1. Ta3Ru4Cu (Im-3m): r2SCAN magnetic moment per atom 0.00 μ_B/atom
2. CaGa2As2 (P2/m): r2SCAN magnetic moment per atom 0.00 μ_B/atom
3. LiMgP (P-43m): r2SCAN magnetic moment per atom 0.00 μ_B/atom
4. Li2BaMg10 (Fmmm): r2SCAN magnetic moment per atom 0.00 μ_B/atom
5. GaSiTe (R-3m): rev-vdW-DF2 magnetic moment per atom 0.00 μ_B/atom
6. Ta4SiC2 (Cmcm): r2SCAN magnetic moment per atom 0.00 μ_B/atom
7. Ti4Rh3 (I4/mmm): r2SCAN magnetic moment per atom 0.00 μ_B/atom
8. Ti6GaSb (Pm-3): r2SCAN magnetic moment per atom 0.00 μ_B/atom
9. Bi2SeS2 (R-3m): rev-vdW-DF2 magnetic moment per atom 0.00 μ_B/atom
10. TcIn (I4/mmm): revTPSS magnetic moment per atom 0.00 μ_B/atom
11. Na8Cu5O10 (Cm): r2SCAN magnetic moment per atom 0.00 μ_B/atom
12. Ti6CN (P-31c): r2SCAN magnetic moment per atom 0.00 μ_B/atom
13. tetragonal Ba2YTaO6: r2SCAN magnetic moment per atom 0.00 μ_B/atom
14. Li2MgH4 (Cmmm): r2SCAN+rVV10 magnetic moment per atom 0.00 μ_B/atom
15. BaSr2Ag4 (Immm): r2SCAN magnetic moment per atom 0.00 μ_B/atom
16. Cs2HfF6 (P-3m1): r2SCAN0 magnetic moment per atom 0.00 μ_B/atom
17. PuIn (P4/mmm): r2SCAN magnetic moment per atom 0.00 μ_B/atom
18. NbNi2B2 (C2/m): r2SCAN magnetic moment per atom 0.00 μ_B/atom
19. BaCaMgP2 (P3m1): r2SCAN magnetic moment per atom 0.00 μ_B/atom
20. Sb5S8 (F-43m): r2SCAN+rVV10 magnetic moment per atom 0.00 μ_B/atom
21. Mo3Re2C (P4132): r2SCAN magnetic moment per atom 0.00 μ_B/atom
22. Y4Ge3 (I-43d): PBEsol magnetic moment per atom 0.00 μ_B/atom
23. Cu2SnSe2S (Cc): r2SCAN magnetic moment per atom 0.00 μ_B/atom
24. YCd4 (I4/m): r2SCAN+rVV10 magnetic moment per atom 0.00 μ_B/atom